DFT-PBEsol gives tetragonal HfTiN2 in P4/mmm, No. 123 (+2% biaxial strain in the (001) plane, other dimensions held) a mean nearest-neighbour (NN) spacing of 2.181 Å, a smallest first-neighbour distance of hafnium of 2.181 Å and a longest center-to-vertex distance in the Hf coordination polyhedron of 2.233 Å.
DFT-PBEsol predicts that a sheet of As2S3 has a mean nearest-neighbour (NN) spacing of 2.264 Å, a height difference Δz between the highest and lowest atoms of 4.889 Å, an a of 5.318 Å, a b-axis length of 8.124 Å and an average nearest-neighbor distance at the 2-coordinate S site of 2.281 Å.
DFT-PBE gives trigonal InGaAs2 in P3m1, No. 156 (on the lattice of InGaP2) a mean nearest-neighbour (NN) spacing of 2.442 Å and an average nearest-neighbor distance at the 4-coordinate As site of 2.486 Å.
DFT-PBEsol gives a 2D form of HfSeTe a mean nearest-neighbour (NN) spacing of 2.738 Å, a height difference Δz between the highest and lowest atoms of 3.513 Å, an a of 3.719 Å and an average nearest-neighbor distance at the 6-coordinate Hf site of 2.778 Å.
DFT-PBEsol predicts that rhombohedral Cd5Zn3SSe7 in R3m, No. 160 (-3.6% biaxial strain in the (0001) plane, other dimensions held) has a mean nearest-neighbour (NN) spacing of 2.468 Å, a smallest first-neighbour distance of cadmium of 2.457 Å and a longest center-to-vertex distance in the Cd coordination polyhedron of 2.579 Å.
DFT (r2SCAN) predicts that tetragonal Ag6InSn in P4/mmm, No. 123 (-4.5% biaxial strain in the (001) plane, other dimensions held) has a mean nearest-neighbour (NN) spacing of 2.821 Å, a smallest first-neighbour distance of silver of 2.815 Å and a longest center-to-vertex distance in the Ag coordination polyhedron of 2.923 Å.
DFT (r2SCAN) predicts that monoclinic W3MoGeSi7 in Cm, No. 8 (+2.4% biaxial strain in the (001) plane, other dimensions held) has a mean nearest-neighbour (NN) spacing of 2.624 Å, a smallest first-neighbour distance of germanium of 2.637 Å and a longest center-to-vertex distance in the Ge coordination polyhedron of 2.733 Å.
DFT-PBEsol predicts that monoclinic InGaAl2O6 in Cm, No. 8 (+1.5% biaxial strain in the (010) plane, other dimensions held) has a mean nearest-neighbour (NN) spacing of 1.865 Å, a smallest first-neighbour distance of aluminum of 1.777 Å and a longest center-to-vertex distance in the Al coordination polyhedron of 2.061 Å.
DFT-PBEsol gives MgSnAs2 in R3m (+1.5% uniaxial strain along [11-20], other dimensions held) a mean nearest-neighbour (NN) spacing of 2.593 Å, a smallest first-neighbour distance of magnesium of 2.550 Å and a longest center-to-vertex distance in the Mg coordination polyhedron of 2.727 Å.
DFT-PBE predicts that orthorhombic W2TiVO8 in Pmmm, No. 47 (+3% biaxial strain in the (001) plane, other dimensions held) (remark: doubtful) has a mean nearest-neighbour (NN) spacing of 2.016 Å, a smallest first-neighbour distance of titanium of 2.030 Å and a longest center-to-vertex distance in the Ti coordination polyhedron of 2.036 Å.
DFT-PBE gives tetragonal CrN (chromium mononitride) in I4/mmm, No. 139 (+2.25% shear strain between [110] and [001]) a mean nearest-neighbour (NN) spacing of 2.060 Å, a smallest first-neighbour distance of nitrogen of 2.060 Å and a longest center-to-vertex distance in the N coordination polyhedron of 2.074 Å.
DFT-PBE gives PdPtSbBi in P3m1 (+5.4% shear strain between [11-20] and [0001]) a mean nearest-neighbour (NN) spacing of 2.765 Å, a smallest first-neighbour distance of bismuth of 2.827 Å and a longest center-to-vertex distance in the Bi coordination polyhedron of 2.894 Å.
DFT-PBE predicts that orthorhombic KAuO2 (potassium aurate(III)) in Cmcm, No. 63 (+2% uniaxial strain along [001], other dimensions held) has a mean nearest-neighbour (NN) spacing of 2.210 Å, a smallest first-neighbour distance of potassium of 2.738 Å and a longest center-to-vertex distance in the K coordination polyhedron of 2.944 Å.
DFT-PBEsol predicts that cubic Sc2O3 (scandium(III) oxide) in Ia-3, No. 206 (on the lattice of Lu2O3) (remark: doubtful) has a mean nearest-neighbour (NN) spacing of 2.160 Å.
DFT-PBEsol gives a 2D form of InBiSTe2 a mean nearest-neighbour (NN) spacing of 2.854 Å, a height difference Δz between the highest and lowest atoms of 6.888 Å, an a of 4.175 Å and an average nearest-neighbor distance at the 3-coordinate Bi site of 2.746 Å.
rev-vdW-DF2 predicts that orthorhombic PbBr2 (lead dibromide) in Cmce, No. 64 (+1% biaxial strain in the (001) plane, other dimensions held) has a mean nearest-neighbour (NN) spacing of 3.058 Å, a smallest first-neighbour distance of bromine of 3.058 Å and a longest center-to-vertex distance in the Br coordination polyhedron of 3.069 Å.
DFT-PBEsol gives hexagonal TaVN2 in P-6, No. 174 (+1.8% shear strain between [1-100] and [11-20]) a mean nearest-neighbour (NN) spacing of 1.970 Å, a smallest first-neighbour distance of vanadium of 1.896 Å and a longest center-to-vertex distance in the V coordination polyhedron of 2.092 Å.
DFT (r2SCAN) gives orthorhombic CaSrTi2O6 in Amm2, No. 38 (-3% biaxial strain in the (001) plane, other dimensions held) a mean nearest-neighbour (NN) spacing of 2.003 Å, a smallest first-neighbour distance of titanium of 1.855 Å and a longest center-to-vertex distance in the Ti coordination polyhedron of 1.993 Å.
DFT (LDA) gives tetragonal NaTaSO2 in P4/mmm, No. 123 (+2% biaxial strain in the (110) plane, other dimensions held) a mean nearest-neighbour (NN) spacing of 2.233 Å, a smallest first-neighbour distance of sodium of 2.756 Å and a longest center-to-vertex distance in the Na coordination polyhedron of 2.811 Å.
DFT-PBEsol gives a 2D form of HfSnSe4 (on the lattice of TiSnSe4) a mean nearest-neighbour (NN) spacing of 2.655 Å, a height difference Δz between the highest and lowest atoms of 3.264 Å and an average nearest-neighbor distance at the 6-coordinate Hf site of 2.650 Å.
DFT-PBEsol predicts that wurtzite indium(III) arsenide (+1% biaxial strain in the (0001) plane, other dimensions held) has a mean nearest-neighbour (NN) spacing of 2.649 Å, a smallest first-neighbour distance of indium of 2.649 Å and a longest center-to-vertex distance in the In coordination polyhedron of 2.650 Å.
DFT (r2SCAN) gives orthorhombic BaHgGeSe4 in Ama2, No. 40 (+5.4% shear strain between [001] and [010]) a mean nearest-neighbour (NN) spacing of 2.529 Å, a smallest first-neighbour distance of selenium of 2.319 Å and a longest center-to-vertex distance in the Se coordination polyhedron of 2.583 Å.
DFT-PBE gives Ga2AlP3 in P3m1 (+2.4% shear strain between [11-20] and [1-100]) a mean nearest-neighbour (NN) spacing of 2.374 Å, a smallest first-neighbour distance of aluminum of 2.372 Å and a longest center-to-vertex distance in the Al coordination polyhedron of 2.390 Å.
DFT-PBE predicts that hexagonal Ta2NbC3 in P-6m2, No. 187 (on the lattice of Ta2NbN3) has a mean nearest-neighbour (NN) spacing of 2.235 Å and an average nearest-neighbor distance at the 6-coordinate C site of 2.235 Å.
DFT-PBE gives ferroelectric orthorhombic hafnium dioxide (+2% uniaxial strain along [100], other dimensions held) a mean nearest-neighbour (NN) spacing of 2.066 Å, a smallest first-neighbour distance of oxygen of 2.040 Å and a longest center-to-vertex distance in the O coordination polyhedron of 2.353 Å.
DFT-PBEsol predicts that HfZr4CN4 in Imm2 (+0.75% shear strain between [100] and [001]) has a mean nearest-neighbour (NN) spacing of 2.259 Å, a smallest first-neighbour distance of hafnium of 2.231 Å and a longest center-to-vertex distance in the Hf coordination polyhedron of 2.282 Å.
DFT-PBE predicts that orthorhombic Mn5NiSnGe in Amm2, No. 38 (-1.5% uniaxial strain along [001], other dimensions held) has a mean nearest-neighbour (NN) spacing of 2.502 Å, a smallest first-neighbour distance of nickel of 2.501 Å and a longest center-to-vertex distance in the Ni coordination polyhedron of 2.766 Å.
DFT-PBE predicts that In2Ga2PSb3 in R3m (on the lattice of In2Ga2AsSb3) has a mean nearest-neighbour (NN) spacing of 2.671 Å and an average nearest-neighbor distance at the 4-coordinate P site of 2.591 Å.
DFT-PBE predicts that Ir3O4 in Fd-3m (on the lattice of Co3O4) has a mean nearest-neighbour (NN) spacing of 1.919 Å and a mean first-shell distance at the Ir site of 1.930 Å.
DFT-PBEsol predicts that wurtzite mercuric telluride in P63mc, No. 186 (on the lattice of CdTe) has a mean nearest-neighbour (NN) spacing of 2.812 Å and an average nearest-neighbor distance at the 4-coordinate Hg site of 2.813 Å.
DFT-PBE gives tetragonal MnFeCo in I4mm, No. 107 (+3.38% shear strain between [100] and [001]) (remark: doubtful) a mean nearest-neighbour (NN) spacing of 2.449 Å, a smallest first-neighbour distance of iron of 2.464 Å and a longest center-to-vertex distance in the Fe coordination polyhedron of 2.546 Å.
DFT-PBEsol gives cubic TiAs (titanium monoarsenide) in Fm-3m, No. 225 (on the lattice of ZrAs) a mean nearest-neighbour (NN) spacing of 2.703 Å and an average nearest-neighbor distance at the 6-coordinate Ti site of 2.703 Å.